Simulation summary

Ga4SeS3 (P3m1), at 4 GPa; PBE+D3(BJ); volume change: -8.418 %
W3NbSe5Te3 (P3m1, no. 156); LDA; V/N: 21.7 Å3/atom
CdPbS2 (P4/mmm, no. 123); LDA (remark: without LO-TO splitting); highest optical phonon frequency at Γ: 221 cm⁻¹
Mn2AlGa2 (Cmmm); MACE-MPA-0 (machine-learned potential); minimum optical phonon frequency ω_min at the Γ point (imaginary modes negative): 55.21 cm⁻¹
Ta5NbV2C8 (P2/m, no. 10); PBE; V/N: 10.8 Å3/atom
palmierite-type Ba3Nb2O8 (R-3m, no. 166), +1.5% uniaxial strain along [1-100]; r2SCAN; ⟨ε⊥⟩: -0.398 %
KLiO (P63/mmc); HSE06@PBE; computed band-gap energy: 4.13 eV
Nb6ZnSn (Pm-3, no. 200); PBE; V/N: 18.1 Å3/atom
NaAuC2N2 (R-3, no. 148); r2SCAN; V/N: 17.2 Å3/atom
silicon (P63/mmc, no. 194); PBE; minimum optical phonon frequency ω_min at the Γ point (imaginary modes negative): -115.2 cm⁻¹
NaAgB2Se4 (I422, no. 97); PBEsol; cell length a: 7.207 angstrom; cell length c: 5.584 angstrom; density: 5.364 g/cm³; mean NN distance: 2.256 angstrom
SnSi3 (Pmma), +4.5% uniaxial strain along [010]; GFN1-xTB (tight binding); V/N: 24.7 Å3/atom
BiTaSe4, ultrathin sheet, +0.5% uniaxial strain in its plane, at right angles to a shortest lattice vector; PBE; D(E) averaged from about 0.2 eV below to about 0.2 eV above EF: 0.292 states/eV per atom; strain energy: 0.131 meV atom⁻¹; uniaxial stress (tension positive): 0.288 N/m
ZnSc2O4 spinel; rigid-ion Morse (force field); VRH shear modulus G: 75.79 GPa; Young's modulus (Voigt–Reuss–Hill average): 197.6 GPa; C11: 251.8 GPa; C12: 125.4 GPa; C44: 85.57 GPa; Voigt-Reuss-Hill Poisson ratio ν_VRH: 0.303
lanthanum scandate (P3m1, no. 156); r2SCAN (remark: without LO-TO splitting); highest optical phonon frequency at Γ: 583 cm⁻¹
Co2PBr (P-6m2, no. 187), -1% biaxial strain in the (0001) plane; PBE; strain along the (0001) plane normal: 0.722 %